Calculations on a sheet of As2Sb2SeTe5 with GGA-PBEsol yield a formation energy of 0.0 eV/atom.